{"compound": "TiCoSi", "space_group": "P4/nmm", "method": "OFR2", "volume [Å³/atom]": 13.0}
{"compound": "SrSi2 (strontium disilicide)", "space_group": "P63/mmc", "method": "AM05", "density of states within about 0.4 eV of the Fermi energy [states/eV per atom]": 0.303}